First-principles data

| Compound | Theory | Remark | Penetration barrier through the sheet from the landing site [eV] |
|---|---|---|---|
| one W adatom on free-standing monolayer h-BN with a four-atom hole (one N and its three neighbours) whose 6 rim atoms are replaced by O | rev-vdW-DF2 on r2SCAN+rVV10 geometries | not checked against measurements; assumes that the spin changes freely | 1.08 |